First-principles data

We ran r2SCAN meta-GGA on Ti2Zn3 [P4/m] and found that its bulk modulus is 109 GPa.